Calculated properties

We ran DFT (r2SCAN) on TaMoC2 [P-3m1] and found that its density of states within about 0.4 eV of the Fermi energy is 0.567 states/eV per atom.
We ran DFT (PBEsol) on BaRuV2O8(10-10) [P-3m1] (4.8 Å film) and found that its net magnetic moment μ is 0.17 μB per atom.
We ran PET-OMat-S (machine-learned potential) on Ca4PtAu [P4/mmm] and found that its bulk modulus is 39 GPa.
We ran DFT (r2SCAN) on molybdenum on the vanadium site (Mo_{V}) (site 3 of 3) in V3WAl2C2 [P3m1] (1 in 12) and found that its cell parameter a is 2.928 Å, its cell length c is 13.23 Å, its mean dopant–neighbour distance over the 3 closest atoms is 2.096 Å and its relative variation of the volume per atom is 0.803 %.
We ran DFT (PBEsol) on InB3N4(11-20) [P3m1] (6.9 Å film) and found that its valence band maximum below the vacuum level is 4.96 eV.
When the (11-20) surface of KCrSeTe [R3m] (5.9 Å film) is calculated with r2SCAN+rVV10, the highest spin magnetic moment among all atomic sites is 3.368 μB.
When MgAu6Zn5(001) [Immm] (6.6 Å film) is calculated with hybrid DFT (HSE06), the work function is 4.60 eV.
When Mg25Mn2Se27 [Imm2] (close pair) is calculated with hybrid DFT (HSE06), the computed widest band gap in the vicinity of the Fermi level is 3.133 eV, the computed HOMO-LUMO gap is 3.133 eV, the net magnetic moment of the simulation cell (spin only) is 10 μB, the highest spin magnetic moment among all atomic sites is 4.568 μB and the pairwise interaction energy ΔE_int (positive = repulsive) is 0.010 eV.